First-principles data

1. As1 Mn1 Ru1 (No. 189): r2SCAN log moment slope with log volume 0.26, hydrostatic bulk modulus 170 GPa
2. Ni3Cu4 (I4/mmm): r2SCAN log moment slope with log volume 1.11, hydrostatic bulk modulus 186 GPa
3. B1 La1 N1 Ru1 (No. 129): r2SCAN log moment slope with log volume 7.62, hydrostatic bulk modulus 178 GPa
4. Fe1 Mo1 Nb1 Ta1 (No. 216): r2SCAN log moment slope with log volume 3.83, hydrostatic bulk modulus 204 GPa
5. N1 Pd1 V3 (No. 221): r2SCAN log moment slope with log volume 2.56, hydrostatic bulk modulus 207 GPa
6. Ta4VS8 (P63/mmc): r2SCAN log moment slope with log volume 1.36, hydrostatic bulk modulus 86.3 GPa
7. Cr1 S6 Ti2 Zr1 (No. 146): r2SCAN log moment slope with log volume 1.26, hydrostatic bulk modulus 89.0 GPa
8. MnAlTe4 (P2/m): r²SCAN+rVV10 log moment slope with log volume 0.23, hydrostatic bulk modulus 33.2 GPa
9. MnZr4Te8 (C2/m): r²SCAN+rVV10 log moment slope with log volume 0.52, hydrostatic bulk modulus 41.6 GPa
10. Al1 Co1 Pt1 Zn1 (No. 216): r2SCAN log moment slope with log volume 1.33, hydrostatic bulk modulus 171 GPa
11. F9 Ni1 Sn3 (No. 9): r²SCAN+U log moment slope with log volume 0.65, hydrostatic bulk modulus 14.3 GPa
12. Cr1 N4 Sr1 Y2 (No. 63): r2SCAN log moment slope with log volume 0.56, hydrostatic bulk modulus 136 GPa
13. Cr2 P1 Pt8 (No. 123): r2SCAN log moment slope with log volume 0.65, hydrostatic bulk modulus 234 GPa
14. Ir1 Ni4 Ti5 (No. 123): r2SCAN log moment slope with log volume 3.83, hydrostatic bulk modulus 170 GPa
15. In3 Sn3 Y10 (No. 189): r2SCAN log moment slope with log volume 0.23, hydrostatic bulk modulus 60.0 GPa
16. Eu1 Ge2 Ir2 (No. 139): r2SCAN log moment slope with log volume 0.06, hydrostatic bulk modulus 122 GPa
17. Fe1 N4 Sr1 Zr2 (No. 63): r2SCAN log moment slope with log volume 0.60, hydrostatic bulk modulus 171 GPa
18. Co2 Cu1 Ir1 Sc4 (No. 166): r2SCAN log moment slope with log volume 1.47, hydrostatic bulk modulus 109 GPa
19. Ni2 Pd1 Ti3 (No. 123): r2SCAN log moment slope with log volume 2.36, hydrostatic bulk modulus 156 GPa
20. Sc3 Te1 (No. 63): r2SCAN log moment slope with log volume 0.15, hydrostatic bulk modulus 69.3 GPa
21. BaLa2Rh (R-3m): r2SCAN log moment slope with log volume -0.37, hydrostatic bulk modulus 18.9 GPa
22. Ti3 V2 Zn1 (No. 123): r2SCAN log moment slope with log volume 1.10, hydrostatic bulk modulus 121 GPa
23. Al2 Mo1 Ti5 (No. 139): r2SCAN log moment slope with log volume 1.08, hydrostatic bulk modulus 129 GPa
24. Cr3 Mn3 S8 (No. 166): r2SCAN log moment slope with log volume 0.38, hydrostatic bulk modulus 84.6 GPa
25. Mn2 Pd9 Rh1 (No. 123): r2SCAN log moment slope with log volume 0.52, hydrostatic bulk modulus 173 GPa
26. C1 Co1 Ni2 Sc1 (No. 123): r2SCAN log moment slope with log volume 1.47, hydrostatic bulk modulus 191 GPa
27. Ba3 Sr1 Zn2 (No. 99): r²SCAN+rVV10 log moment slope with log volume 3.18, hydrostatic bulk modulus 15.9 GPa
28. Cu1 La2 Ni3 (No. 69): r2SCAN log moment slope with log volume 2.23, hydrostatic bulk modulus 85.0 GPa
29. La6Pd2C (P21/c): r2SCAN log moment slope with log volume 1.38, hydrostatic bulk modulus 38.1 GPa
30. C2 Co1 Mn1 Y1 (No. 119): r2SCAN log moment slope with log volume 4.39, hydrostatic bulk modulus 160 GPa
31. Co1 Cu1 Se4 (No. 14): r2SCAN log moment slope with log volume 3.91, hydrostatic bulk modulus 82.0 GPa
32. La3Co4Si4 (I-43m): r2SCAN log moment slope with log volume 2.79, hydrostatic bulk modulus 104 GPa